cubic MgPd4Ga3 (#229) by DFT (r2SCAN) => solar absorptance of a flat surface 27 %, plasmonic quality factor −ε_1/ε_2 at 633 nm 1.49, optical reflectivity at a wavelength of 633 nm 68 %, visible light transmittance of a film 10 nm thick 52 %, absolute reflectance anisotropy between polarizations at 633 nm 0 points
orthorhombic LiB5C (#19) by hybrid DFT (HSE06) => calculated minimum direct band gap 2.26 eV
hexagonal BaAu5 (#191) by r²SCAN+rVV10 => total magnetic moment per atom 0.00 Bohr magnetons per atom
orthorhombic BaRhSb2 (#63) by PBEsol with the coupling to phonons => electronic specific heat coefficient γ 6.27 mJ/(mol K²)
hexagonal RbSnSb (#186) by DFT (r2SCAN) => total magnetic moment per atom 0.00 Bohr magnetons per atom
rhombohedral ZnThN2 (#166) by r²SCAN+rVV10 => average volume per atom 18.1 Å³ per atom
Ra2IBrF2 (P4mm) by DFT (r2SCAN) (remark: without LO-TO splitting) => maximum zone-center phonon frequency (no LO-TO splitting) 246 1/cm
monoclinic Cs2MgH4 (#12) by DFT (r2SCAN) => pressure coefficient of the mean refractive index 47.67 10⁻³ per GPa, largest Brillouin scattering figure of merit n⁷p²/ρv 415.9 10⁻⁹ m² s/kg
orthorhombic BiI2Cl (#71) by r²SCAN+D4 => average electron effective mass 0.25 m₀
cubic Rb(AsF3)(BF4) (#198), gap: HSE06, wavelength: 193, thickness: 500 by r²SCAN with independent particles and HSE06's gap, where absorption reaches 1 per μm (remark: by direct transitions alone, 0.02 eV above the indirect gap) => threshold energy hν for an absorption coefficient of 1 per micron 8.12 eV
orthorhombic MgMnSeS (#33) by DFT (r2SCAN) => maximum eigenvalue of the hole effective-mass tensor 3.57 m₀, VB1–VB2 splitting at the VBM 0.23 eV, closest approach in energy of the next band to the lowest conduction band in the vicinity of the CBM 0.00 eV, smallest energy separation to the next band among states near the valence band maximum 0.08 eV
antiferroelectric sodium cyanide (#59) by hybrid DFT (HSE06) => calculated minimum direct band gap 7.10 eV
gamma-CuBe, wavelength: 800, thickness: 10 by DFT-PBE => plasma energy (minimum over polarisation directions) 9.38 eV, energy width ΔE of the transparent range above the lowest plasmon resonance 0.00 eV, optical reflectivity at a wavelength of 800 nm 97 %, plasmonic quality factor −ε_1/ε_2 at 800 nm 10.77, CIE L* 97, a* value -8
monoclinic TiNbS6 (#8) by hybrid DFT (HSE06) => calculated bandgap 0.61 eV
tetragonal Mg4AlPS4 (#82) by DFT (r2SCAN) => maximum eigenvalue of the hole effective-mass tensor 14.2 m₀, VB1–VB2 splitting at the VBM 0.13 eV, smallest vertical energy difference between the electron band and the next band near the CB edge 0.91 eV, smallest energy separation to the next band among states near the valence band maximum 0.00 eV
RbSc3Bi2Te2 (R-3m) by phonons alone in PBEsol, at 300 K => electron MFP at 300 K 13.8 nm